Calculated properties

Platinum at the gold position (Pt_Au) (site 3 of 4) in Pd3Au7 in C2/m (with 14.3% platinum) was studied in OFR2, where its density of states within about 0.4 eV of the Fermi level equals 0.606 states/eV per atom.

Al2Ga2N3P in Pm was studied in SevenNet-l3i5 (machine-learned potential), where its energy of formation equals -0.63 eV per atom.

Within optB88-vdW, an isolated sheet of ZrSn4S10 is found to have an electron affinity of 5.95 eV.

Cs2Rb2ZnBi2 in R-3m was studied in PBEsol, where its volume equals 51.0 Å³ per atom.

the (110) TiMnRhGe surface in F-43m (8.4 Å thin film) was studied in PBEsol, where its work function equals 4.45 eV.

Zinc at the tin position (Zn_Sn) in ScPt2Sn in P63/mmc (1 out of 8) was studied in r²SCAN+SOC, where its density of states within about 0.4 eV of the Fermi level equals 0.437 states/eV per atom.

The (101) surface of PdAgSn4 in P4/mmm (3.8 Å film) was studied in r²SCAN+SOC, where its work function equals 4.37 eV.

Within PBEsol+DMFT, V4AuC2S in P-6m2 is found to have a largest lasting moment of a d shell in the paramagnet of 0.196 μB, a largest instantaneous moment of a d shell of 1.805 μB and a mass enhancement of the quasiparticles of 1.217.